| Crystal | Case | Theory | Remark | Core-level O 1s binding energy (from the vacuum level of the adsorbate-free surface, calibrated to one measured line) [eV] | Core-level O 1s binding-energy shift (relative to the substrate's own line) [eV] |
|---|---|---|---|---|---|
| am-SiO2 with a surface F concentration of 4.1 at./nm² | O atom (in C4H12HfO4; bonded to C and Hf, and to Si of the surface) of reacted Hf(OMe)4 (split into C3H9HfO3 (on O) and CH3O (on Si)), surface coverage 0.69 nm⁻² | PBEsol ΔSCF on r²SCAN+rVV10 geometries | its lab check passed, but had no case like this; one small patch, and a learned potential made the glass; the surface is metastable, as it has a lower form; other products may be lower | 538.87 | 0.09 |